r²SCAN gives FeCo2Ni in Fm-3m, No. 225 a bulk modulus of 203 GPa.
r²SCAN predicts that Ag4Au2Bi in Cmcm, No. 63 has a bulk modulus of 89 GPa.
r²SCAN predicts that CuAlGe2P4 in I-4, No. 82 has a bulk modulus of 92 GPa.
r2SCAN+rVV10 gives orthorhombic magnesium germanium nitride a bulk modulus of 165 GPa.
r2SCAN+rVV10 gives ordered LiIn1.75Al0.25GeSb in P3m1, No. 156 a bulk modulus of 49 GPa.
r2SCAN+U gives Pb3Cu2O4 in P4/mnc, No. 128 a bulk modulus of 34 GPa.
r2SCAN+rVV10 gives Pb3SbTe2 in Immm a bulk modulus of 45 GPa.
r²SCAN gives MgPo2 in Pnnm, No. 58 a bulk modulus of 35 GPa.